DFT results

InAlWO6 (P-31c, #163), biaxially strained by +3% in the (0001) plane by SCAN+rVV10 => total energy per atom referenced to zero strain 22.15 meV per atom, average in-plane normal stress (+ tensile, − compressive) 11.02 GPa
In4N2PSb (P3m1), -1% biaxial strain in the (0001) plane by r2SCAN (remark: doubtful) => total energy per atom referenced to zero strain 1.632 meV per atom
AlRhF6 (R-3), +3% uniaxial strain along [1-100] by vdW-DF-C09 => total energy per atom referenced to zero strain 2.269 meV per atom, uniaxial stress σ (positive in tension) 2.309 GPa
SnGe5S2Te4 (Cm, #8), uniaxial strain ε = -1% along [100] by r2SCAN => total energy per atom referenced to zero strain 0.352 meV per atom, uniaxial stress σ (positive in tension) -0.411 GPa
ScInGaN3 (P3m1), -0.75% uniaxial strain along [0001] by MACE-MPA-0 (machine-learned potential) => total energy per atom referenced to zero strain 0.639 meV per atom, uniaxial stress σ (positive in tension) -2.389 GPa
K2BaSnI6 (R3, #146), uniaxial strain ε = +1.6% along [11-20] by PBEsol => total energy per atom referenced to zero strain 0.344 meV per atom, uniaxial stress σ (positive in tension) 0.150 GPa
AgSc2AsSe2 (I-4m2, #119), uniaxial strain ε = +2% along [100] by r2SCAN => total energy per atom referenced to zero strain 0.988 meV per atom, uniaxial stress σ (positive in tension) 0.565 GPa
Hg2Te2Se3S (Cm, #8), biaxially strained by -1.5% in the (001) plane by rVV10 => total energy per atom referenced to zero strain 3.859 meV per atom, average in-plane normal stress (+ tensile, − compressive) -1.514 GPa
ringwoodite (Mg2SiO4), biaxially strained by -1.2% in the (001) plane by optB88-vdW => total energy per atom referenced to zero strain 2.508 meV per atom, average in-plane normal stress (+ tensile, − compressive) -4.473 GPa
BeZnSeTe (Pmm2), +1.2% uniaxial strain along [001] by SCAN => total energy per atom referenced to zero strain 0.561 meV per atom, uniaxial stress σ (positive in tension) 0.829 GPa
Cu2ZnSnSeTe3 (Cm, #8), under biaxial strain of +3% in the (001) plane, other dimensions fixed by HSE06 => total energy per atom referenced to zero strain 16.02 meV per atom, average in-plane normal stress (+ tensile, − compressive) 2.902 GPa
1T-PtS2 (P-3m1), +3% biaxial strain in the (10-10) plane, other dimensions held by r2SCAN+D3(BJ) => total energy per atom referenced to zero strain 14.19 meV per atom, average in-plane normal stress (+ tensile, − compressive) 3.820 GPa
Sn2Pb2S2TeSe (Pm), +1.2% uniaxial strain along [100] by LDA => total energy per atom referenced to zero strain 0.311 meV per atom, uniaxial stress σ (positive in tension) 0.342 GPa
ordered Sr0.5Ca0.5O (R-3m, #166), biaxially strained by -4.5% in the (11-20) plane by r2SCAN => total energy per atom referenced to zero strain 46.68 meV per atom, average in-plane normal stress (+ tensile, − compressive) -11.09 GPa
ZnCdSSe (Cm, #8), under biaxial strain of +1% in the (001) plane, other dimensions fixed by PBEsol => total energy per atom referenced to zero strain 1.967 meV per atom, average in-plane normal stress (+ tensile, − compressive) 1.317 GPa
wurtzite GaN, shear strain of +3% between the [0001] and [1-100] directions by r2SCAN => total energy per atom referenced to zero strain 3.088 meV per atom, tangential stress 2.880 GPa
SnWMoS6 (Cm, #8), uniaxial strain ε = +1% along [010] by rVV10 => total energy per atom referenced to zero strain 0.992 meV per atom, uniaxial stress σ (positive in tension) 1.534 GPa
Cs2OsO2F4 (C2/m, #12), uniaxial strain ε = +2.4% along [001] by r2SCAN => total energy per atom referenced to zero strain 0.744 meV per atom, uniaxial stress σ (positive in tension) 0.518 GPa
ordered Mg0.5Zn0.5Te (P-4m2, #115), biaxially strained by +0.5% in the (100) plane by PET-OMat-S (machine-learned potential) => total energy per atom referenced to zero strain 0.386 meV per atom, average in-plane normal stress (+ tensile, − compressive) 0.366 GPa
AgCuSb (F-43m, #216), biaxially strained by -3% in the (001) plane by PET-OMAD-S (machine-learned potential) => total energy per atom referenced to zero strain 8.552 meV per atom, average in-plane normal stress (+ tensile, − compressive) -2.467 GPa
In3GaTe2Se2 (R3m, #160), shear strain of +0.75% between the [1-100] and [11-20] directions by LDA => total energy per atom referenced to zero strain 0.121 meV per atom, tangential stress 0.172 GPa
ScSbO4 (Cmmm, #65), biaxially strained by -3% in the (010) plane by MACE-MPA-0 (machine-learned potential) => total energy per atom referenced to zero strain 38.60 meV per atom, average in-plane normal stress (+ tensile, − compressive) -18.14 GPa
LaAuSe2 (Pnnm, #58), biaxially strained by -4.5% in the (010) plane by WC => total energy per atom referenced to zero strain 13.87 meV per atom, average in-plane normal stress (+ tensile, − compressive) -1.844 GPa
Al2NP (Cm, #8), uniaxial strain ε = -1% along [100] by TM => total energy per atom referenced to zero strain 0.986 meV per atom, uniaxial stress σ (positive in tension) -2.118 GPa
ZrAuIn (F-43m), -2.25% biaxial strain in the (111) plane by LDA => total energy per atom referenced to zero strain 17.80 meV per atom, average in-plane normal stress (+ tensile, − compressive) -5.791 GPa
Ta2O5 (Cmmm, #65), shear strain of +1.5% between the [001] and [100] directions by r2SCAN => total energy per atom referenced to zero strain 0.654 meV per atom, tangential stress 1.014 GPa
Sb3AlNAs3 (Cm), +1.5% biaxial strain in the (001) plane by LDA => total energy per atom referenced to zero strain 2.271 meV per atom, average in-plane normal stress (+ tensile, − compressive) 1.006 GPa
Sn2Si2CGe3 (Amm2, #38), uniaxial strain ε = -4.5% along [001] by r2SCAN => total energy per atom referenced to zero strain 12.10 meV per atom, uniaxial stress σ (positive in tension) -3.766 GPa
Pb4GeSn3 (Cmm2), +1.2% uniaxial strain along [001] by PET-MAD-S 1.6 (machine-learned potential) => total energy per atom referenced to zero strain 0.464 meV per atom, uniaxial stress σ (positive in tension) 0.350 GPa
MgZn3O4 (P-43m), -4.5% uniaxial strain along [001] by r2SCAN => total energy per atom referenced to zero strain 3.963 meV per atom, uniaxial stress σ (positive in tension) -2.070 GPa
Pb3CdS2Se2 (R3m, #160), shear strain of +3.6% between the [11-20] and [1-100] directions by PBEsol => total energy per atom referenced to zero strain 2.254 meV per atom, tangential stress 0.785 GPa
BeCdGeS3O (P1), +1% biaxial strain in the (010) plane by MACE-MPA-0 (machine-learned potential) => total energy per atom referenced to zero strain 1.199 meV per atom, average in-plane normal stress (+ tensile, − compressive) 0.996 GPa